Computed values

Compound & Case & Theory & Remark & Result \\
\hline
tetragonal zirconia & Ni atom occupying a Zr lattice site & DD-RSH-CAM & - & shortest Ni–O bond length, q = -1 1.90 Å; magnitude of the Ni displacement from its lattice site for defect charge -1 0.00 Å; shortest Ni–O bond length, q = -2 2.03 Å; magnitude of the Ni displacement from its lattice site for defect charge -2 0.25 Å; shortest Ni–O bond length, q = -4 1.94 Å; magnitude of the Ni displacement from its lattice site for defect charge -4 0.98 Å \\
gas-phase electron-impact dissociative ionization e + H2CN → HCN⁺ + H + 2e & parent molecule: methaniminyl radical & r2SCAN-D4//ωB97X-D3(BJ) & not checked against measurements & 0 K thermochemical threshold energy 14.75 eV \\
gas-phase EI fragmentation pathway AlH2I + e⁻ → AlHI + H⁺ + 2e⁻ & - & ωB97M-V//ωB97X-D3(BJ) & not checked against measurements & 0 K thermochemical threshold energy 16.99 eV \\
isolated neutral Sr–Rh diatomic system & lowest electronic state found, relative to the separated-atom limit & scalar-relativistic MP2 & not checked against measurements; far from CCSD(T), as second order isn't enough & E_int at R = 1.5 Å 12.66 eV; E_int at R = 1.6 Å 5.771 eV \\